Calculated properties

α-cristobalite SiO2(101) slab bearing 4.9 single silanols (≡Si-OH) per square nanometer of surface, band of the O-H stretch of OH bonded to Si (3 modes per cell) at the reacting site before the step O-H* + Si(nPr)(OMe)3 → O-Si(nPr)(OMe)2* + MeOH, 1.6 nm² surface cell by r²SCAN+rVV10 => mean length of the stretching bonds 0.964 Å, Cartesian force constant between the bond's two atoms (along the bond) 48.9 eV/Å²
(2×1) Si(001) with H termination everywhere else, band of the antisymmetric Ge-H stretch of GeH3 bonded to Ge (2 modes per cell) at the reacting site before the step GeH3* → GeH* + H2(g) (at the two atoms of one dimer (Ge-GeH3 and Ge-H)), 2.4 nm² surface cell by rev-vdW-DF2 => mean length of the stretching bonds 1.541 Å